When Ba2SiP4 (space group I-42d, no. 122) is calculated with LAK, the computed direct band gap is 1.73 eV and the computed E_g (with SOC) is 1.38 eV.
When Ca3TiO5 (space group R-3m, no. 166) is calculated with r2SCAN, the computed direct band gap is 4.13 eV.